Simulation summary

crystal; case; method; remark; ⟨d_NN⟩ around Sn [Å]; shortest distance from Sn to an atom in its first coordination shell [Å]; longest bond distance from Sn to its first coordination shell [Å]; Sn offset from the regular lattice position [Å]; mean nearest-neighbour distance at the substitution site in the pristine host [Å]; average linear lattice strain if the cell were allowed to relax [%]
tin-doped Si₃Ge (P-4m2) containing 3.8×10²⁰ cm⁻³ of substitutional Sn_Si (1.04% of that sublattice); ordered alloy, periodic array of neutral dopants, site beside 2 Si and 2 Ge, at the undoped r2SCAN lattice, site symmetry mm2; r²SCAN; "not checked against measurements; another form is close in energy, and other methods may prefer it"; 2.546; 2.531; 2.560; 0.00; 2.379; 0.154